Simulation summary

1. LiScSnF$_6$ (P312): HSE06 theoretical least direct gap 5.84 eV, theoretical band gap with spin-orbit coupling 5.62 eV, theoretical least direct gap with spin-orbit coupling 5.78 eV